Computed values

Compound; Symmetry; System; Theory; Remark; Result; experiment
tetragonal ZrSc2YSb2(1 0 0); I4mm; 4.2 Å slab; r2SCAN; -; WF 3.41 eV; -
tetragonal ZnSc4; I4/mmm; -; PET-OMat-S (machine-learned potential); without LO-TO splitting; highest Γ-point phonon frequency 196 cm⁻¹; -
tetragonal GaNiPdMn; I-4m2; -; PET-OMat-S (machine-learned potential); -; formation enthalpy -0.36 eV atom⁻¹; -
Ag4CdHgSi2Se2Te6; Cm; -; MACE-MPA-0+D3(BJ) (machine-learned potential); -; average volume per atom 29.5 Å^3/atom; -
8H-ZnS; P63mc; -; HSE06; -; "calculated largest energy gap near the Fermi level 3.296 eV; calculated occupied-unoccupied gap 3.296 eV"; band gap = 3.83 eV (8H)
orthorhombic Na4RbCsAs2; Pmm2; -; M06-SX; -; calculated Eg 0.42 eV; -
rhombohedral AlBN2(11-20); R3m; 8.5 Å slab; HSE06; -; E_surf 1.27 J/m²; -
tetragonal Al2NiRu2Ti; P4mm; gallium replacing aluminum (next to 5 Al, 4 Ni, 4 Ru and 1 Ti), on 1 of 8 sublattice sites; PBEsol; -; near-Fermi-level density of states (DOS, window half-width ≈ 0.4 eV) 0.429 states/eV per atom; -
tetragonal AgLi2AsS4(1 0 0); I-42m; 11.1 Å slab; r2SCAN; -; VBM depth below vacuum 6.15 eV; -
monoclinic Hf6C5O(0 1 0); C2/m; 14.6 Å slab; HSEsol; -; WF 3.67 eV; -
tetragonal AlNi12Si3; P4/mmm; -; PBEsol; -; "elastic modulus C33 333.1 GPa; elastic modulus C44 146.5 GPa; Poisson's ratio from the Hill-averaged bulk and shear moduli 0.289"; -
trigonal NbZrHfS6; P312; 2D form, layer count 1; HSEsol; -; near-Fermi-level density of states (DOS, window half-width ≈ 0.2 eV) 0.395 states/eV per atom; -
cubic CdLi2Sb(1 1 0); Fm-3m; 4.7 Å slab; r2SCAN; -; near-Fermi-level density of states (DOS, window half-width ≈ 0.2 eV) 0.378 states/eV per atom; -
monoclinic MoLiRbO4; Cc; cadmium replacing lithium, on 1 of 4 sublattice sites; r²SCAN+D3(BJ)-ATM; -; "net μ_spin per cell 1 μ_B; highest spin moment of any atom 0.158 μ_B"; -
monoclinic SrBa2B2O6(1 0 0); C2/m; 8.5 Å slab; r2SCAN; -; E_surf 0.87 J/m²; -
rhombohedral PtBi2NiO6; R3; -; PBEsol+U; -; highest spin moment of any atom 1.720 μ_B; -
Mg4Zn4S7Se; Pm; -; HSE06; -; "calculated largest energy gap near the Fermi level 3.242 eV; calculated occupied-unoccupied gap 3.242 eV"; -
monoclinic La5NO2Se2S2; C2/m; -; HSE06; -; calculated Eg 2.28 eV; -
Mo3InS3; P63/m; neutral S vacancy, 28-atom cell; PBEsol; -; calculated occupied-unoccupied gap 0.000 eV; -
cubic AlCoVTi(1 1 0); F-43m; 4.2 Å slab; PBEsol+SOC; -; magnetic moment 0.80 μ_B/atom; -
Cu2Sb-type MnAlGe; P4/nmm; -; r²SCAN-L; -; magnetic moment 0.62 μ_B/atom; saturation moment per atom = 0.567 μB (Cu2Sb type, spontaneous moment)
HfPtPd2; Cmcm; neutral Pd vacancy, 32-atom cell, from the pure elements; HSE06; doubtful: it includes the strain energy of another functional's geometry; ΔEf 2.32 eV; -
orthorhombic PdRuGeSi(0 1 0); Pmn21; 11.3 Å slab; r2SCAN; -; E_surf 2.09 J/m²; -
trigonal ordered Ga0.25Al0.75As; P3m1; neutral aluminum vacancy defect (site 1 of 6), 64-atom supercell; HSE06; doubtful: the moment doesn't fit the electron count, so bands are partly filled on this k-mesh; "calculated largest energy gap near the Fermi level 0.896 eV; calculated occupied-unoccupied gap 0.000 eV; net μ_spin per cell 1.5 μ_B; highest spin moment of any atom 0.287 μ_B"; undoped Ga0.25Al0.75As (alloy, F-43m): band gap = 2.0 eV (300 K, indirect, Schottky barrier photoresponse)
monoclinic AuCa2Ge2; C2/m; tantalum replacing calcium (11-fold site), on 1 of 12 sublattice sites; r2SCAN; -; substitutional energy 3.31 eV; -
orthorhombic Zn2CdS2Te; Imm2; -; MACE-MPA-0 (machine-learned potential); -; "polycrystalline shear modulus in the Voigt-Reuss-Hill approximation 20.66 GPa; VRH Young's modulus 54.68 GPa; Poisson's ratio from the Hill-averaged bulk and shear moduli 0.323"; -
WPt4Cu3; I4/mmm; (100) surface, 3.9 Å film; HSE06; -; WF 5.14 eV; -
monoclinic AgPd6Mn2(1 0 0); C2/m; 4.1 Å slab; PET-OMat-S (machine-learned potential); not the ground state; E_surf 1.57 J/m²; -
TiNbCN; C2/m; (001) surface, 15.5 Å film; MACE-MPA-0 (machine-learned potential); -; E_surf 1.31 J/m²; -
tetragonal MnCrNb2; P4/mmm; neutral chromium on the niobium site, supercell size: 32 atoms, reference: pure elements; PBEsol; -; ΔEf 0.67 eV; -
AlInBr6; C2; -; rev-vdW-DF2; -; energy of mixing ΔE_mix (reference states: InBr3 and AlBr3, both in space group C2/m) 6.203 meV/atom; -
ThCd2; P6/mmm; -; r²SCAN+D3(BJ)-ATM; -; calculated Eg 0.00 eV; -